Simulation summary

We ran MACE-MPA-0 (machine-learned potential) on the (110) surface of Fe4Ni3 (space group C2/m) (3.9 Å film) and found that its surface formation energy is 2.1 J/m².
When the (0001) surface of Cu3Ga (space group P63/mmc) (4.3 Å film) is calculated with r2SCAN (remark: doubtful: it includes the strain energy of another functional's geometry), the surface formation energy is 1.3 J/m².
We ran LDA on the (11-20) surface of GaAlB2N4 (space group P3m1) (4.3 Å film) and found that its surface formation energy is 1.6 J/m².
We ran r2SCAN on a (110) slab of TlBi (space group #216) (4.8 Å thick film) and found that its surface formation energy is 0.2 J/m².
We ran SCAN on a (100) slab of NaFeAs (space group #129) (9.7 Å thick film) (remark: doubtful: it includes the strain energy of another functional's geometry) and found that its surface formation energy is 1.2 J/m².
When a (001) slab of SrI$_2$ (space group #62) (8.5 Å thick film) is calculated with PBE, the surface formation energy is 0.3 J/m².
We ran MACE-MPA-0+D3(BJ) (machine-learned potential) on a (100) slab of BaBiO$_2$Br (space group #107) (6.1 Å thick film) and found that its surface formation energy is 0.9 J/m².
We ran PBE+D3(BJ) on a (10$\bar{1}$0) slab of wurtzite InP (space group #186) (10.9 Å thick film) (remark: doubtful: it includes the strain energy of another functional's geometry) and found that its surface formation energy is 0.7 J/m². In experiments on InP (F-43m), the surface energy is 0.86 J/m² ((110) face, fracture surface energy).
When the (11-20) surface of SrLi4CTe (space group R3m) (4.3 Å film) is calculated with PBEsol (remark: doubtful: it includes the strain energy of another functional's geometry), the surface formation energy is 0.4 J/m².
We ran MEAM (force field) on a (110) slab of beta-PdCu (14.7 Å thick film) and found that its surface formation energy is 1.5 J/m².
When a (100) slab of HfSnS$_4$ (space group #4) (12.4 Å thick film) is calculated with PBEsol, the surface formation energy is 0.5 J/m².
When a (110) slab of ordered Sb$_2$Se$_{1.5}$Te$_{1.5}$ (space group #2) (14.0 Å thick film) is calculated with PBE (remark: doubtful: it includes the strain energy of another functional's geometry), the surface formation energy is 0.2 J/m².